compound  symmetry  theory  result
BaSrAu4  Immm  DFT-r2SCAN  absorption cross section per unit volume of a small sphere in water from 400 to 700 nm 22 μm²/μm³; absorption cross section per unit volume of a small sphere in water from 700 to 1350 nm 13 μm²/μm³
PrRe4Si2  Cmmm  DFT-r2SCAN  avg. Bader charge (Pr) 1.60 e; avg. Bader charge (Re) -0.17 e; avg. Bader charge (Si) -0.46 e
Rb3AgPd2F9  P-3m1  DFT-r2SCAN  plasma frequency ωp 0.70 eV; Fermi velocity vF (rms) 1.20 ×10⁵ m/s; ρ0λ product 135 ×10⁻¹⁶ Ω m²; minimum plasma frequency 0.26 eV; maximum plasma frequency 0.83 eV; figure of merit ρλ along the optimal transport axis 96.2 ×10⁻¹⁶ Ω m²
KHgRu2O8  P-1  DFT-r2SCAN  volume per atom 16 Å^3/atom